Simulation summary

When (Ge2O)≡Al in place of (Ge2O)≡Ge• near the GeO₂/Ge(001) interface (distance from interface 1 into the Ge: 0.8 Å) is calculated with TASK (remark: one site in one model; shallow levels aren't counted; the defect moves or rebonds away from this site), the single stable charge state over the full range of EF in the Ge gap is -2 e.

We ran TASK on oxygen vacancy near the HfO₂/Ge(001) interface (HfO₂/Ge(001) interface 1 (upper Ge face), 4.6 Å into the a-HfO₂, site coordinated by 3 Hf) (remark: one site in one model; shallow levels aren't counted; includes a wider rearrangement of the stack; a lower structure may be missing) and found that its single stable charge state over the full range of EF in the Ge gap is 2 e.